Ag1 Cu1 Eu1 Ge2 (F222)
functional: PBEsol
lattice constant a: 5.936 Å
lattice constant b: 5.956 Å
lattice constant c: 10.51 Å
density: 8.380 g/cm³
mean distance to the nearest neighbour: 2.632 Å
mean distance from Eu to its 16 nearest neighbours: 3.290 Å

In5 Pt1 Y3 (P-62m)
functional: PBEsol
bulk modulus: 81 GPa

Al2 Pt5 Y1 (I4/mmm), (100) facet, 4.1 Å thick layer
functional: PBEsol
surface energy: 1.8 J/m²

S1 Se4 Te1 W3 (Cm)
functional: r2SCAN+D3(BJ)
volume: 21 Å³ per atom

Pd5 Se4 (P21/c), substitutional S on the Se site (site 1 of 2), 1/16 substitution
functional: r2SCAN
density of states within about 0.4 eV of the Fermi level: 0.434 states/eV per atom

Au3 Ge1 Sb1 (P-1)
functional: HSE06
remark: doubtful: it includes the strain energy of another functional's geometry
formation energy: 0.1 eV per atom

Mo1 Se8 Ti1 W2 (Cm), substitutional Nb on the W site (site 2 of 2), 1/4 substitution
functional: HSE06+D3(BJ)
density of states within about 0.4 eV of the Fermi level: 0.291 states/eV per atom

Bi1 K3 O9 Ta2 (P-3m1), substitutional W on the Ta site, 1/4 substitution
functional: r2SCAN
remark: doubtful: two programs disagree under PBEsol
calculated widest gap near the Fermi level: 0.566 eV

MgCd2STe2 (Imm2), (010) surface, 19.9 Å film
functional: r2SCAN+D4+SOC
ionization potential: 5.7 eV

Cl2 Pt1 Te1 (P-1)
functional: GLLB-SC
mean electron effective mass: 0.65 electron masses

Ga3 Rh4 Sn1 Sr2 (P-4m2), neutral Sn on the Ga site (5-fold site), periodic cell with 30 atoms
functional: r2SCAN
mean outward shift of the defect site's first shell of neighbours: 0.095 Å
largest shift of a host atom: 0.110 Å

ordered MnP0.5As0.5 (Pmn21), (010) facet, 10.6 Å thick layer
functional: PBEsol
density of states within about 0.2 eV of the Fermi level: 0.661 states/eV per atom
spin polarisation near the Fermi level: -13.94 %
largest spin moment on one atom: 2.437 μB

Sb2 Sc3 Te1 (P63/mmc)
functional: HISS
density of states within about 0.4 eV of the Fermi level: 0.315 states/eV per atom

Bi2 Po1 Se2 (R3m), 2D slab, number of layers: 2
functional: TASK
hole mass (harmonic mean over directions): 0.788 m_e

Rh1 Ti7 (Immm)
functional: HSE06
remark: doubtful: it includes the strain energy of another functional's geometry
formation energy: -0.2 eV per atom

L12 FePd3, (311) facet, 3.5 Å thick layer
functional: r2SCAN
surface energy: 1.9 J/m²

Cr1 N2 Nb2 Ru1 (P4mm), (110) facet, 4.3 Å thick layer
functional: r2SCAN
mean distance to the nearest neighbour: 2.068 Å
distance between the film's outermost nuclei: 2.483 Å
shortest distance between two atoms: 1.954 Å

Cu1 P1 Y1 (I41md), (110) facet, 6.9 Å thick layer
functional: LDA
remark: doubtful: it includes the strain energy of another functional's geometry
surface energy: 1.6 J/m²

Ca2 P3 Pd2 Pt2 (I-4m2), neutral Pd on the P site (4-fold site), periodic cell with 36 atoms
functional: rev-vdW-DF2
density of states within about 0.4 eV of the Fermi level: 0.400 states/eV per atom

Au1 Cu4 Gd1 (F-43m), neutral Au vacancy, periodic cell with 24 atoms
functional: HSE06
density of states within about 0.4 eV of the Fermi level: 0.348 states/eV per atom
spin polarisation near the Fermi level: -1.54 %
net spin moment of the cell: 28.75 μB
largest spin moment on one atom: 7.101 μB

Se6 Sn2 Zr1 (P-31m), 2D slab, 1 layer thick
functional: HSE06+D3
mean distance to the nearest neighbour: 2.702 Å
height between the outermost atoms: 3.135 Å
lattice constant a: 6.615 Å

stannite-type Cu2ZnSnS4
functional: vdW-DF-cx
remark: doubtful: the gap is so narrow that the bands may be crossed or inverted
calculated band gap: 0.1 eV

Cu3 Se4 V1 (P-43m), neutral Cu vacancy, periodic cell with 32 atoms
functional: rSCAN
calculated widest gap near the Fermi level: 0.947 eV
calculated gap between filled and empty levels: 0.000 eV

Ba1 Ga4 Ir2 Pd1 (R-3m), (11-20) facet, 10.6 Å thick layer
functional: BEEF-vdW
work function: 4.0 eV

16H polytype of CdI2 (P63mc), sheet, 3 layers
functional: rev-vdW-DF2
ionization potential: 6.5 eV

Bi1 Cs1 Li1 Tl1 (R3m), substitutional Ge on the Bi site, 1/8 substitution
functional: r2SCAN
lattice constant a: 4.895 Å
lattice constant c: 21.47 Å
mean distance from the doped site to its 3 nearest neighbours: 2.717 Å
change in volume per atom: -1.869 %

Ag2 Ir2 Ni3 Pt9 (I4/mmm)
functional: PBEsol+DMFT
largest lasting moment of a d shell in the paramagnet: 0.582 μB
largest instantaneous moment of a d shell: 1.051 μB
mass enhancement of the quasiparticles: 1.504

Cu1 Sb1 Sn1 (F-43m), (110) facet, 6.9 Å thick layer
functional: HSE06
work function: 4.4 eV

Au1 Ge1 Zn1 (F-43m), substitutional Cd on the Au site, 1/8 substitution
functional: PET-OMat-S (machine-learned potential)
substitution energy: 1.1 eV

Ag2CdSiS2Se2 (P1)
functional: HSE06
mean electron effective mass: 0.18 electron masses

Ag2 Bi2 Cs3 Rb1 (Pm), substitutional K on the Cs site (site 1 of 3), with 16.7% potassium
functional: HISS+SOC
calculated widest gap near the Fermi level: 1.117 eV
calculated gap between filled and empty levels: 1.117 eV

As3 Ga7 P3 Sb1 (R3m), substitutional Al on the Ga site (site 5 of 7), 1/21 substitution
functional: BEEF-vdW
remark: doubtful: it includes the strain energy of another functional's geometry
substitution energy: -0.4 eV